DFT results

Formula  Symmetry  System  Method  Remark  Result  experimental value
loss of one H atom from adsorbed CH<sub>2</sub>CCHCCH<sub>2</sub> to the Al/Rh-terminated RhAl(110) surface, leaving CH<sub>2</sub>CCHCCH* and H*  -  -  RPBE//rev-vdW-DF2  not checked against measurements  reaction energy at infinite separation of the adsorbed species 0.20 eV  -
a-TiO<sub>2</sub> (4.1 OH/nm²)  -  reaction [C4H10O3P]H* + Hf(NMe2)4 → [C4H10O3P]Hf(NMe2)3* + HNMe2 (Hf(NMe2)4 = tetrakis(dimethylamido)hafnium) at a full inhibitor layer of butylphosphonic acid (bound by BuPO3H2 + OH* → PC4H10O3* + H2O; 3.4 per nm²), 1.46 nm² surface unit cell  HSE06-D3(BJ)//r2SCAN+rVV10  not checked against measurements; one patch of a glass that a learned potential made; the separated products may be too high  overall reaction energy, separated reactants to separated products -1.68 eV  -
Si(111), with one F on each top Si atom  -  etch step (*Si)3SiF + FNO(g) → (*Si)2SiF2 + *Si(NO) (FNO breaking the Si-Si back bond), 1.15 nm² cell  HSE06-D3(BJ)//r2SCAN+rVV10  r2SCAN+rVV10 missed its lab check on barriers; a lower path may exist; a structure isn't fully relaxed; the path was followed in a higher electronic state  transition state energy with respect to the separated reactants -0.05 eV  -
an isolated pair of neutral Na and Ga atoms  -  lowest electronic state found, spin-unrestricted  scalar-relativistic Hartree-Fock  unlike r2SCAN's  net number of unpaired electrons at 0.6 Å 2  -
polar orthorhombic (Pca21) Hf0.5Zr0.5O2 with Ca on 3.12% of the cation sites and compensating vacancies on 1.56% of the O sites  -  clamped to the polar phase's (111) plane at -1% biaxial strain, in its own lowest orientation, one quasi-random Zr16Hf15CaO63 cell  r2SCAN+rVV10  -  effective coordination number (ECN) of O 3.4; average bond length l<sub>av</sub> of O 2.131 Å  -
isolated neutral Sr–Te diatomic system  -  lowest-lying state found, rV(r)/(Z_1Z_2) in atomic units  scalar-relativistic r2SCAN  not checked against measurements  Coulomb screening factor for atoms 0.7 Å apart 0.0245; Coulomb screening factor for atoms 0.8 Å apart 0.0169; Coulomb screening factor for atoms 0.9 Å apart 0.0120; Coulomb screening factor for atoms 1 Å apart 0.00879; Coulomb screening factor for atoms 1.1 Å apart 0.00658; Coulomb screening factor for atoms 1.2 Å apart 0.00497  -
the reaction TaF2* + H* → TaF* + HF* on N-terminated ε-TaN(10-11)  -  -  rev-vdW-DF2  this method missed its lab check; freeing the products takes more than this barrier; only an estimate, as no saddle converged; a reactant or product has no intact minimum  E<sub>a</sub> relative to separately adsorbed reactants 2.81 eV  -
Al(CH3CH(CH2)CH3)(N(CH3)2) adsorbed on Al-terminated Al3Ta(110)  -  -  rev-vdW-DF2  -  adsorbate C–N bond length 1.48 Å  -
SiO<sub>2</sub>(101) surface (α-cristobalite) bearing 4.9 OH/nm² as single silanols  -  reaction O-H* + Hf(NEt2)4 → O-Hf(NEt2)3* + HNEt2 (first ligand exchange), surface cell area 1.63 nm²  RPBE//r2SCAN+rVV10  not checked against measurements; other bonds change too  reaction energy ΔE, separated reactants → separated products -1.49 eV  -
Cu (copper)  Fm-3m  (310) surface, slab t = 15.8 Å, (1×1) relaxed, layer spacing at cut d = 0.56 Å  r²SCAN  -  work function φ 4.33 eV  Cu (fcc, Fm-3m): work function 4.6 eV
rhombohedral lanthanum aluminate  -  oxygen–aluminum divacancy (V<sub>O</sub>–V<sub>Al</sub>), lowest-energy configuration for each charge state  HSE06  not checked against measurements  (-/2-) CTL above the VBM 4.28 eV  -
isolated neutral Cr–Zr diatomic system  -  lowest-lying state found, rV(r)/(Z_1Z_2) in atomic units  scalar-relativistic r2SCAN  not checked against measurements; r2SCAN's free Zr atom has a configuration that isn't the lowest in CCSD(T)  Coulomb screening factor for atoms 0.9 Å apart 0.0112; Coulomb screening factor for atoms 1 Å apart 0.00729; Coulomb screening factor for atoms 1.1 Å apart 0.00474; Coulomb screening factor for atoms 1.2 Å apart 0.00303; Coulomb screening factor for atoms 1.3 Å apart 0.00185; Coulomb screening factor for atoms 1.4 Å apart 0.00107  -
clean Ru(0001)  -  reaction Ru(EtCp)(dmpd) → C14H19Ru* + H* (by C-H scission; Ru(EtCp)(dmpd) = (2,4-dimethylpentadienyl)(ethylcyclopentadienyl)ruthenium), 1.01 nm² surface unit cell  RPBE//r2SCAN+rVV10  not checked against measurements  ΔE<sub>rxn</sub> (separated reactants → adsorbed products, surface annealed) 0.53 eV  -
gas-phase ion-pair formation e⁻ + MoCl3(OMe) → MoCl3⁻ + OCH3⁺ (rearranged) + e⁻  -  -  CCSD(T)//ωB97X-D3(BJ)  not checked against measurements  0 K thermochemical threshold energy 8.01 eV  -
Rh (rhodium)  Fm-3m  [111] compression with full transverse and shear relaxation  PBEsol  not checked against measurements; in r2SCAN an instability sets in before the peak  ideal compressive strength (first maximum of the true stress) 81.9 GPa; compressive strain (L<sub>0</sub> − L)/L<sub>0</sub> at the stress peak 15.1 %  -
clean W(110)  -  reaction MoCl5 → MoCl4* + Cl* at a full inhibitor layer of isopropanol (bound by iPrOH → C3H7O* + ½ H2; 4.0 per nm²), less one molecule per cell,, 1.48 nm² surface unit cell, gas-phase pressure of 10 Pa  transition-state theory on optB88-vdW//r2SCAN+rVV10  not checked against measurements; from a constrained structure, not a true saddle; its electronic state is in doubt; other bonds change too; the inhibitors move aside, over an unknown barrier; with estimated vibrations  log10 of the net turnover frequency in s⁻¹ at 250 °C, neglecting competing reactions 4.1; log10 of the net turnover frequency in s⁻¹ at 400 °C, neglecting competing reactions 4.1; log10 of the net turnover frequency in s⁻¹ at 550 °C, neglecting competing reactions 4.0  -
inward diffusion of O at the Ru/Si-terminated CsCl-type RuSi(110) surface  -  1.4 O/nm², most stable site at depth ≤ 2.15 Å → most stable site at 2.15–4.3 Å depth  r2SCAN+rVV10 on rescaled rev-vdW-DF2 geometries  not checked against measurements  ZPE-uncorrected overall barrier 0.88 eV  -
F_O in low-density a-InGaZnO<sub>4</sub> (5.24 g/cm³)  -  for E<sub>F</sub> at the conduction band minimum and ½F<sub>2</sub> and ½O<sub>2</sub> reservoirs, at the oxygen site formerly bound to zinc at 1.86 and 1.89 Å and indium at 2.05 Å  HSE06 (relaxed in HSE06)  a learned potential made the glass; not checked against measurements; one site in one model; includes a lasting rearrangement of the glass  defect formation energy E^f[X^q] for q = -1 0.26 eV  -
aqueous [Ti(NH<sub>2</sub>O)(OH)<sub>3</sub>(H<sub>2</sub>O)] complex  -  roughly octahedral, singlet, ligand bound by 1 O on N and 1 amine N; ligand, in any protonation state: hydroxylamine  B3LYP-D4/C-PCM with 12 explicit outer waters  -  mean bond length from Ti to the ligand's O on N 1.917 Å; avg. d(Ti–N_amine) 2.095 Å; d<sub>avg</sub>(Ti–OH) 1.850 Å; mean titanium–oxygen distance for inner-sphere water ligands 2.696 Å; number of solute–H···OH₂ hydrogen bonds to the outer waters 7; number of H-bonds accepted by the solute from the outer waters 5  -
OH⁻-mediated Hf–O bond cleavage in the Hf(OH)<sub>3</sub>-OSi(OH)<sub>3</sub> cluster model of hafnium silicate in aqueous solution  -  3 additional explicit water molecules, 1 M etchant, hydrolysis  ωB97M-V/C-PCM//B3LYP-D4  this method missed its lab check; the change with temperature is unreliable; the metal has fewer neighbors than in many solids, so may react far more easily than its film; the metal may hold too few waters; ωB97M-V's barriers on metals are below measured ones; forms with a further bridge, which can be much lower, were left out  log10(k<sub>Eyring</sub>/s⁻¹) per bond at 80 °C with 1 mol/L etchant 3.2  -
ZrO<sub>2</sub>:Mg (Pca2₁, 3.12% cation-site substitution, 1.56% of O sites vacant for charge balance)  -  (001) film, biaxial strain ε = +2%, one Zr<sub>31</sub>MgO<sub>63</sub> quasirandom cell, lowest-lying unconstrained +P to −P path found, 32 f.u.  HSE06 on r2SCAN+rVV10 geometries  not checked against measurements; the path passes a structure below both polar states; its saddle is one of uniform reversal  switching barrier E<sub>b</sub> 9.3 meV per formula unit  -
a-Ta<sub>2</sub>O<sub>5</sub> (4.7 OH/nm²)  -  reaction C5H13O3Si* + H2 → C5H14O3Si + H* at a full inhibitor layer of trimethoxy(propyl)silane (bound by Si(nPr)(OMe)3 + H* → SiC5H13O2* + CH4O; 1.6 per nm²), 1.27 nm² surface unit cell, gas-phase pressure of 10 Pa  transition-state theory on optB88-vdW//r2SCAN+rVV10  r2SCAN+rVV10 missed its lab check on layers' densities and losses; one patch of a glass that a learned potential made; the slab has a lower form; with estimated vibrations  Arrhenius activation energy referenced to the adsorbed state at 250 °C 1.93 eV; decadic logarithm of the rate coefficient in s⁻¹ for reaction out of the adsorbed state at 250 °C -6.8; Arrhenius activation energy for desorption of the gaseous product at 250 °C 1.36 eV; log10 of the first-order rate constant for desorption of the gaseous product in s⁻¹ at 250 °C 7.5; log10 of the fraction of impinging molecules that react at 250 °C -26.4  -
MgO  Fm-3m  interstitial Pd  HSE06  a lower state may be missing; less sure for a partly filled d or f shell; a charge may not be stable; the host's gap may be too narrow; this method missed its lab check  (3+/2+) CTL above the VBM 0.22 eV; (3+/2+) CTL below the CBM 6.32 eV  -
tetragonal zirconia  -  Se-for-O substitution  r2SCAN with HSE06 band edges  the carriers may be the host's own; the host's gap may be too narrow; the carriers probably lie mostly on the host's atoms  (0/2-) CTL above the VBM 5.15 eV; (0/2-) CTL below the CBM 0.56 eV  -
N(CH<sub>3</sub>)<sub>3</sub>_ads on molybdenum (110)  -  -  RPBE//rev-vdW-DF2  the same calculation in rev-vdW-DF2 missed its lab check  adsorption energy ΔE<sub>ads</sub> (exothermic negative) -0.13 eV; energy of formation from CH<sub>4</sub>(g), NH<sub>3</sub>(g) and H<sub>2</sub>(g) 3.04 eV  -
H interstitial in amorphous In-Ga-Zn-O (In:Ga:Zn = 1:3:2)  -  sample-averaged, E<sub>F</sub> = CBM, ½H<sub>2</sub> reference  r²SCAN  a learned potential made the glass; the activation energy is too high, to judge by measurements  E<sub>form</sub>,min + E<sub>mig</sub> (long-range), charge +1 0.41 eV  -
gaseous GaHCl  -  name: chlorohydridogallium  ωB97M-V without VV10//ωB97X-D3(BJ)  not checked against measurements  rotationally averaged electronic polarisability in the static limit 7.33 Å3  -
AlMe2(OiPr) adsorbed on Ge(100)-(2×1), with one H on each dimer atom  -  adsorbed as the whole molecule, 0.78 per square nanometre  rev-vdW-DF2//r2SCAN+rVV10  not checked against measurements; counts from the monomer, though the vapour can be largely dimers; at best metastable, as a reacted form is lower in r2SCAN+rVV10  adsorbate binding energy E<sub>b</sub> (more negative = stronger binding) -0.54 eV  -
wurtzite gallium nitride  P6<sub>3</sub>mc  Cr-for-Ga substitution, net spin moment: 2 μB for charge +1, 3 μB for charge 0  DD-r2SCAN + one-dimensional multiphonon theory with HSE06 coupling  such values missed their lab check badly, and real capture can be far faster  direct NMP hole capture cross section, 300 K, charge state 0 1.2e-20 cm²  -
BiPbPd<sub>2</sub>  Cmc2<sub>1</sub>  DFT-r2SCAN optimised structure, b<sub>0</sub> < a<sub>0</sub> < c<sub>0</sub>  HSE06  -  specific Sharvin conductance, (001) plane 0.309 ×10¹⁵ S/m²; specific Sharvin conductance, (100) plane 0.363 ×10¹⁵ S/m²; specific Sharvin conductance, (010) plane 0.383 ×10¹⁵ S/m²; specific Sharvin conductance, (110) plane 0.399 ×10¹⁵ S/m²; specific Sharvin conductance, (101) plane 0.362 ×10¹⁵ S/m²; specific Sharvin conductance, (011) plane 0.359 ×10¹⁵ S/m²  -
single added Ru atom in borophosphosilicate glass of composition B:P:Si = 3:2:14  -  charge state -1, ground-state site in each structural model, averaged over models  r²SCAN  this method missed its lab check; the glass is a bond-switching model  distance between Ru and the closest atom 1.98 Å  -
gaseous SnF4(OMe2)⁻  -  doublet, in loosely held pieces, anion of: (dimethyl ether)tetrafluorotin  ωB97X-D3(BJ)  -  ZPE 2.385 eV  -